Q: What does DFT-PBE give for a neutral vacant oxygen site in MgH$_4$O$_2$Cl$_2$ (space group No. 12) (36-atom supercell, referenced to the pure elements)?
A: The ΔE$_f$ is 3.50 eV.